Calculations on Y on Hf's site next to Y on Hf's site in monoclinic HfO2 [P21/c] (charge -1, spin 1/2, about C1 symmetry, nucleus: O with 2 Hf at 2.00 to 2.09 Å and 1 Y at 2.17 Å, 2.82 Å from the atom with the most spin) with r2SCAN on HSE06 geometries (remark: a lower, rearranged state exists) yield a ¹⁷O NQCC of 1.54 MHz and a spin density integrated over the atom's Voronoi cell of 0.041 electrons.

Calculations on Ge_Hf in zircon-type hafnium(IV) silicate (charge +1, spin 1/2, about C1 symmetry, nucleus: O with 1 Si at 1.57 Å and 1 Hf at 2.08 Å, 2.56 Å from the atom with the most spin) with HSE06 (remark: the sign means little, as η is near 1) yield a ¹⁷O NQCC of -3.19 MHz and an EFG asymmetry parameter η of 0.96.

With PBEsol on HSE06 geometries, we obtain for the N_O–N_O complex in magnesium monoxide [Fm-3m, no. 225] (charge +1, spin 1/2, about D2h symmetry, nucleus: O with 6 Mg at 2.05 to 2.19 Å, 2.78 Å from the atom with the most spin, mean of 4 alike) (remark: this charge is never the stable one; the sign means little, as η is near 1) a ¹⁷O NQCC of 1.16 MHz.

With r2SCAN on HSE06 geometries, we obtain for the N_O–Si_Al complex in alpha-aluminum(III) oxide (charge -1, spin 1/2, about C1 symmetry, nucleus: O with 1 Si at 1.76 Å and 3 Al at 1.88 to 2.07 Å, 1.76 Å from the atom with the most spin, mean of 2 alike) (remark: this charge is never the stable one; the sign means little, as η is near 1) a ¹⁷O NQCC of 2.57 MHz.